DFT results

The (0001) facet of Co₂Sn₃ (P6₃/mmc) (thickness t = 12.6 Å) was studied in r2SCAN+rVV10, where its N(E) within ~0.2 eV of E_F equals 0.634 states/eV per atom.
AgGaTe2 (R3m) was studied in r2SCAN+SOC, where its heat of formation equals -0.23 eV/atom. Measurements on AgGaTe2 (I-42d) find a formation enthalpy of -0.3099 eV/atom (298 K, EMF).
Within r²SCAN, a neutral H interstitial in Ti2RuAl3 (P63/mmc) (36-atom cell) is found to have a maximum atomic displacement in the host lattice of 0.113 Å.
Within GGA-PBEsol, a neutral Co monovacancy in Co₂CuNb (Fm3̄m) (simulation box of 32 atoms) is found to have a N(E) within ~0.4 eV of E_F of 0.675 states/eV per atom.
Within PET-MAD-S 1.6 (machine-learned potential), TiAl3Cu12 (Fmm2) is found to have a polycrystalline shear modulus in the Voigt-Reuss-Hill approximation of 62.11 GPa, a Young's modulus (Voigt–Reuss–Hill average) of 162.1 GPa, a highest phonon frequency at q = 0 for the cell used in the calculation of 311.1 cm⁻¹, a ΔE_mix vs. Pmmn TiCu₃ and Pmmn AlCu₃ of 27.51 meV atom⁻¹, a polycrystalline Poisson's ratio ν (Hill average) of 0.305 and an aggregate compressional wave velocity V_P of 5.400 km/s.
Within MACE-MPA-0 (machine-learned potential), a neutral Be monovacancy in AsBeHSr (P4/nmm) (32-site supercell, all Δμ = 0 relative to the elemental phases) is found to have an E_f of 0.87 eV.
A neutral Ga monovacancy in Co₂Ga₂Sr (I4/mmm) (simulation box of 25 atoms) was studied in r²SCAN, where its N(E) within ~0.4 eV of E_F equals 0.631 states/eV per atom, its spin polarisation of the electronic states near the Fermi level equals -25.61 %, its net magnetic moment of the simulation cell (spin only) equals 12.61 μB and its maximum atom-resolved spin moment equals 1.706 μB.
The (112̄0) facet of CMo₂Ta (P6₃/mmc) (thickness t = 6.0 Å) was studied in r²SCAN, where its calculated band gap equals 0.00 eV.
A sheet of InSbSSe2 (P3m1) (1 layer) was studied in HLE17, where its conduction-band effective mass equals 0.21 m_e.
AsGa₃P₂ (C2/m) was studied in HSE, where its calculated lowest direct bandgap equals 1.662 eV.
Within PET-OMAD-S (machine-learned potential), Rh₂SnTi (Immm) is found to have a mean atomic volume of 15.2 Å³/atom.
A (100)-oriented film of BaNiO₂ (approximately 14 Å thick, with S on the outermost O sites) was studied in r²SCAN, where its work function equals 3.98 eV.
Cu₂HPS₄ (P1) was studied in OFR2, where its mean atomic volume equals 16.4 Å³/atom.
Within HSE, the (010) surface of Rb2HOCl (P21/m) (8.8 Å film) is found to have a conduction band minimum below the vacuum level of 1.21 eV.
Within r²SCAN, PdPtNi4B2 (Amm2) is found to have an average distance between Pd and its 15 nearest neighbours of 2.623 Å.
AlBGaIn₃P₆ (Cm) was studied in PET-MAD-S 1.6+D3(BJ) (machine-learned potential), where its mean atomic volume equals 20.9 Å³/atom.
Within HSE, the (100) surface of Sr2TeH2 (I4/mmm) (12.3 Å film) is found to have an ionization energy of 2.67 eV.
Within r²SCAN, the (110) facet of CuNi₂Ti (P4/mmm) (thickness t = 6.4 Å) is found to have a surface energy γ of 1.88 J/m^2.
Zr substituting for Nb (site 2 of 2) in Ta3Nb2Mo2P7 (P3m1) (1 in 6) was studied in PET-OMat-S (machine-learned potential), where its substitution energy equals -0.47 eV.
Within SevenNet-0 (machine-learned potential), a neutral Nb monovacancy in Ca₄HfN₈Nb₃ (R3̄m) (32-site supercell, all Δμ = 0 relative to the elemental phases) is found to have an E_f of 3.86 eV.
Within HSE12s+SOC, the (100) facet of Se₄Sr₅Te (I4/m) (thickness t = 14.9 Å) is found to have a calculated band gap of 2.70 eV.
The (100) facet of Ni₅Rh₄ (I4/mmm) (thickness t = 15.5 Å) was studied in GGA-PBEsol, where its N(E) within ~0.2 eV of E_F equals 1.748 states/eV per atom, its spin polarisation of the electronic states near the Fermi level equals -22.13 % and its maximum atom-resolved spin moment equals 0.820 μB.
Within LDA, As substituting for S (site 3 of 4) in Hf3PtS8 (C2/m) (1 in 24) is found to have a net magnetic moment of the simulation cell (spin only) of 1 μB and a maximum atom-resolved spin moment of 0.201 μB.
The (001) facet of Pu (Fddd) (thickness t = 10.5 Å) was studied in GGA-PBEsol, where its N(E) within ~0.2 eV of E_F equals 2.836 states/eV per atom.
Within GGA-PBEsol, a neutral Gd interstitial in Gd2Cl3 (C2/m) (30-atom cell) is found to have a net magnetic moment of the simulation cell (spin only) of 92 μB and a maximum atom-resolved spin moment of 7.103 μB.
hexagonal Cr₂N was studied in HSE, where its N(E) within ~0.4 eV of E_F equals 0.668 states/eV per atom.
The (010) facet of Ge₂SiSn₃ (Cm) (film thickness: 6.4 Å, termination: H) was studied in HSE, where its calculated band gap equals 1.93 eV.
Within PET-MAD-S 1.6 (machine-learned potential), Cd substituting for Ga in L12 ScGa3 (Pm-3m) (1 in 24) is found to have a substitution energy of 0.47 eV.
A neutral Ni monovacancy (next to 10 Ni) in HfNi₁₁P (C2/m) (26-site supercell, all Δμ = 0 relative to the elemental phases) was studied in MACE-MPA-0 (machine-learned potential), where its E_f equals 1.17 eV.
Within SCAN, Zn at the Mg position (site 2 of 2) in beta-MgMoO₄ (substituted fraction x = 1/4) is found to have a median ħω of optical transitions of 7.593 eV.
Mg2Hg8SeS7Te2 (C2) was studied in HSE (remark: doubtful: it includes the strain energy of another functional's geometry), where its ΔE_mix vs. I4̄m2 MgHg₄S₄Te and I4̄m2 MgHg₄Se₄Te equals -4.112 meV atom⁻¹.
Within HSE, a neutral Au vacancy in CaAu2 (Imma) (24-atom cell, Ca-rich) (remark: doubtful: it includes the strain energy of another functional's geometry) is found to have an E_f of -0.21 eV.